When SnBiAu2 (space group P-6m2) is calculated with PET-OMAD-S (machine-learned potential) (remark: without LO-TO splitting), the highest Γ-point phonon frequency is 153 cm⁻¹.
We ran PET-OMAD-S (machine-learned potential) on Sc4InGaN6 (space group Cm) (remark: without LO-TO splitting) and found that its highest Γ-point phonon frequency is 635 cm⁻¹.